Simulation summary

| Compound | Space group | System | Theory | Remark | Result |
|---|---|---|---|---|---|
| hexagonal lanthanum(III) oxide | #164 | Au in an interstitial position | DD-RSH-CAM | a lower state may be missing; spin-orbit coupling matters here, and is left out; less sure for a partly filled d or f shell; r2SCAN misplaces the host's 4f levels; the host's gap may be too wide; this method missed its lab check | transition level (1+/3+) above E$_v$ 2.01 eV; transition level (1+/3+) below E$_c$ 4.28 eV; transition level (1-/1+) above E$_v$ 3.59 eV; transition level (1-/1+) below E$_c$ 2.69 eV |
| alpha-quartz silicon dioxide | #154 | Ag replacing Si, energetically preferred configuration in each charge state | r2SCAN | not checked against measurements | double acceptor level (2-/1-) above E$_v$ 3.81 eV |
| aluminium nitride | - | Sr replacing Al | DD-RSH-CAM | a lower state may be missing; this method missed its lab check | double donor level (1+/2+) above E$_v$ 0.77 eV; double donor level (1+/2+) below E$_c$ 5.62 eV; donor level (0/1+) above E$_v$ 1.37 eV; donor ionization energy (0/1+) 5.03 eV; acceptor ionization energy (1-/0) 1.98 eV; acceptor level (1-/0) below E$_c$ 4.41 eV |
| ScAl7N8 | Cm | interstitial W, an ordered alloy | HSE06 | a lower state may be missing; spin-orbit coupling matters here, and is left out; less sure for a partly filled d or f shell; the host's gap may be too narrow; this method missed its lab check | transition level (4+/5+) above E$_v$ 0.86 eV; transition level (4+/5+) below E$_c$ 4.52 eV; transition level (3+/4+) above E$_v$ 1.51 eV; transition level (3+/4+) below E$_c$ 3.86 eV; triple donor level (2+/3+) above E$_v$ 2.24 eV; triple donor level (2+/3+) below E$_c$ 3.13 eV |
| α-quartz GeO2 | P3121 | vacancy of O, in its lowest form at each charge | r2SCAN | not checked against measurements | transition level (0/2+) above E$_v$ 1.64 eV; ∂(ε(+2/0) − E$_{VBM}$)/∂P 13 meV/GPa; pressure coefficient of E$_C$ − ε(+2/0) 28 meV/GPa |
| bixbyite indium sesquioxide | #206 | Br replacing O, energetically preferred configuration in each charge state | DD-r²SCAN | not checked against measurements | double donor level (1+/2+) above E$_v$ 0.82 eV; ∂(ε(+2/+1) − E$_{VBM}$)/∂P -10 meV/GPa; pressure coefficient of E$_C$ − ε(+2/+1) 45 meV/GPa |
| elemental silicon | - | P in an interstitial position | G0W0@r²SCAN + r²SCAN relaxation energies | a lower state may be missing; a charge may not be stable; not converged with the cell's size; not checked against measurements | donor level (0/1+) above E$_v$ 0.77 eV; acceptor ionization energy (1-/0) 0.83 eV |
| an adatom of Ni on free-standing monolayer 2H-MoS2 | - | - | r²SCAN+rVV10+SOC | such values missed their lab check | donor level (0/1+) above E$_v$ -0.01 eV; donor ionization energy (0/1+) 1.74 eV; CTL (+1/0) w.r.t. vacuum -6.13 eV |
| alpha-germanium monoselenide | #62 | Hf replacing Ge | G0W0@r²SCAN + r²SCAN+rVV10 relaxation energies | spin-orbit coupling matters here, and is left out; less sure for a partly filled d or f shell; not converged with the cell's size; not checked against measurements | double donor level (1+/2+) above E$_v$ 0.86 eV |
| interstitial of C within the atomic layer of free-standing single-layer InSe | - | - | HSE06 | the same atoms are lower as another defect; such values missed their lab check | donor level (0/1+) above E$_v$ 0.82 eV; donor ionization energy (0/1+) 1.45 eV; CTL (+1/0) w.r.t. vacuum -5.61 eV; acceptor ionization energy (1-/0) 1.81 eV; acceptor level (1-/0) below E$_c$ 0.45 eV; CTL (0/-1) w.r.t. vacuum -4.62 eV |
| germanium | - | O at a substitutional site, total spin moment of 1 μB in the -1 charge state and 0 μB in the -2 charge state | HSE06 | it has rearranged away from the named sites | double acceptor level (2-/1-) above E$_v$ 0.59 eV; double acceptor level (2-/1-) below E$_c$ 0.20 eV |
| rutile stannic oxide | #136 | K replacing Sn | HSE06 | the host's gap may be too narrow | triple acceptor level (3-/2-) above E$_v$ 1.80 eV; triple acceptor level (3-/2-) below E$_c$ 1.07 eV |